DFT results

Compound; Space group; Case; Functional; Remark; Result
r-TiO2 (rutile phase); -; (110) film at +0.5% biaxial strain, space group Imma, the ideal rutile cell's axes a ≤ b; DFT (LDA); "not checked against measurements; its symmetry isn't settled"; "a-axis length 4.558 Å; b 4.558 Å; cell length c 2.934 Å; volume per formula unit 30.48 Å3; maximum deviation from 90° of the angles between lattice vectors 0.4 deg"
wurtzite AlN; P63mc; interstitial Ru, in the growth that favours it most, with chemical potentials relative to the elements of 0 eV for Ru; r2SCAN with HSE06 band edges; "a lower state may be missing; an unsure finite-size correction; not checked against measurements"; "formation energy at the VBM for charge state +4 2.08 eV; formation energy at the VBM for charge state +3 1.56 eV; formation energy at the VBM for charge state +2 2.27 eV; formation energy with the Fermi level at midgap 7.87 eV"
bare TiN(100); -; ordered monolayer of the carboxylic acid C9H18O2 (R-COOH → RCOO* + ½ H2, R = octyl), 4.48 molecules per nm², 2 per cell; rev-vdW-DF2; "this kind of calculation missed its lab check; such changes were mostly too negative"; WF shift vs. uncoated substrate 0.10 eV
clean Ge(001)-2×1; -; reaction PH3(g) → PH2* + H* (dissociative adsorption) at neighbouring atoms of two dimers in one row (bare Ge and bare Ge), 2.56 nm² cell; RPBE//r2SCAN+rVV10; r2SCAN+rVV10 missed its lab check on barriers; "activation energy with respect to the adsorbed reactant 0.67 eV; relative energy of the transition state (zero = separated reactants) 0.27 eV; reverse barrier 0.89 eV"
amorphous In-Ga oxide (In:Ga = 1:1); -; "O atom (neighbours Ga at 1.84 Å (which has 4 O), In at 2.05 Å (3 O), In at 2.19 Å (5 O); 1.9 Å from the defect) at an O vacancy holding one H (charge 0; as H on metal; the missing O was bonded to 3 In and 1 Ga; nearest metals In at 1.6 Å, Ga at 2.2 Å, In at 2.3 Å, In at 3.3 Å and Ga at 3.6 Å)"; LAK on r2SCAN geometries; "a learned potential made the glass; this form is never the stable one in HSE06"; "integrated s spin density within the atom's PAW sphere 0.004 electrons; p spin population ρ_p inside the atom's PAW sphere 0.075 electrons"
slab model of the tetragonal Hf0.5Zr0.5O2 (110) surface (P42/nmc, free-standing, 6 cation layers); -; indexed on a 3.6 × 3.6 × 5.2 Å cell, Hf and Zr in alternate planes, with 3 H2O taken up on each face per 26 Å² cell; r2SCAN+rVV10; "not checked against measurements; some molecules are loosely bound and turn easily; sensitive to the arrangement of H; the k-mesh can miss a band edge"; "χ (from bulk CBM, face with higher E_vac) 1.56 eV; electron affinity measured from the bulk E_C to the lower of the two surface vacuum levels 1.24 eV"
CHNH* -> CNH* + H* on PtSi(011) with Si termination, in the b < a < c setting; -; -; RPBE//rev-vdW-DF2; not checked against measurements; reaction energy relative to isolated adsorbed species, without coadsorbate interactions 0.41 eV
the reaction cyclo[CH(O)CH2CH2CHCHCH]* + O* → cyclo[CCHCH(O)CH2CH2CH]* + OH* on W(110); -; -; harmonic transition-state theory on optB88-vdW//rev-vdW-DF2; the same calculation in rev-vdW-DF2 missed its lab check on barriers; "log10 of the site-normalized forward rate constant in s⁻¹ at unit coverages, 200 °C -2.1; log10 of the site-normalized forward rate constant in s⁻¹ at unit coverages, 300 °C 0.6; log10 of the site-normalized forward rate constant in s⁻¹ at unit coverages, 400 °C 2.5; log10 of the site-normalized backward rate constant in s⁻¹ at unit coverages, 300 °C 6.6"